Computed values

When TiWAl10 in P312 is calculated with rSCAN, the E_f is -0.2 eV/atom.
We ran rev-vdW-DF2 on Ta2HfC2Si in P3m1 (remark: doubtful: it includes the strain energy of another functional's geometry) and found that its E_f is -0.7 eV/atom.
We ran LDA on Cu4GeSiSb4 in Amm2 (remark: doubtful: it includes the strain energy of another functional's geometry) and found that its E_f is 0.3 eV/atom.
When HfVMo2N4 in Pmm2 is calculated with rSCAN (remark: doubtful: it includes the strain energy of another functional's geometry), the E_f is -0.9 eV/atom.
When Al2ScIn3N6 in P31m is calculated with AM05, the E_f is -0.8 eV/atom.
When Ta2MoC3 in P-3m1 is calculated with PET-OMat-S (machine-learned potential), the E_f is -0.4 eV/atom.
We ran PBE on YAl2N3 in P-3m1 and found that its E_f is -1.2 eV/atom.
We ran PBE on PtMnMg4 in C222 and found that its E_f is -0.2 eV/atom.
We ran LDA on BN in P-6m2 (started as WC type) (remark: doubtful: it includes the strain energy of another functional's geometry) and found that its E_f is 0.9 eV/atom. Measurements on BN (phase not stated) find a formation enthalpy of -254.4 kJ/mol (298 K).
When CuCNO in R3m is calculated with MACE-MPA-0 (machine-learned potential), the E_f is -0.2 eV/atom.
When Mg2Cd4S3Se3 in P3m1 is calculated with BLYP (remark: doubtful: it includes the strain energy of another functional's geometry), the E_f is -0.9 eV/atom.
We ran r2SCAN on TiTaNbC3 in Pm and found that its E_f is -0.9 eV/atom.
When ordered Ga0.5Al0.5As in Pmc2_1 is calculated with LDA (remark: doubtful: it includes the strain energy of another functional's geometry), the E_f is -0.4 eV/atom.
When V4YGd3O16 in C222 is calculated with PBE+U, the E_f is -3.2 eV/atom.
We ran AM05 on Fe3Co4Ni2Si3 in P-3m1 (remark: doubtful: it includes the strain energy of another functional's geometry) and found that its E_f is -0.4 eV/atom.
When hafnium orthosilicate in C2 is calculated with SevenNet-l3i5 (machine-learned potential), the E_f is -3.0 eV/atom. Measurements on HfSiO4 (hafnon (zircon structure), I41/amd) find a formation enthalpy of -2050.6 kJ/mol (298 K, drop solution calorimetry).
We ran PET-OMat-S (machine-learned potential) on ordered Sn0.1Ge0.9 in Imm2 and found that its E_f is 0.0 eV/atom.
We ran r2SCAN on MoSnO5 in Amm2 (remark: doubtful: it includes the strain energy of another functional's geometry) and found that its E_f is -1.8 eV/atom.
When Zn2SSe in R-3m is calculated with MACE-MPA-0 (machine-learned potential), the E_f is -0.5 eV/atom.
We ran PBEsol on Al2CuAg2Ir in P-4m2 and found that its E_f is -0.1 eV/atom.
When RuMoWO9 in P4mm is calculated with PBEsol, the E_f is -1.7 eV/atom.
When Zr2Sr3O7 in I4/mmm is calculated with SCAN (remark: doubtful: it includes the strain energy of another functional's geometry), the E_f is -3.5 eV/atom.
When Cu2MnZr in P4mm is calculated with PBEsol, the E_f is 0.1 eV/atom.
When PbHgOs4 in P-6m2 is calculated with SCAN (remark: doubtful: it includes the strain energy of another functional's geometry), the E_f is 1.4 eV/atom.